* hexagonal Al<sub>5</sub>W (space group P6<sub>3</sub>22), tungsten-on-aluminum antisite, the 6g Al site: PBEsol + dilute-defect thermodynamics (remark: not checked against measurements) effective defect formation energy in the stoichiometric compound at low temperature 1.91 eV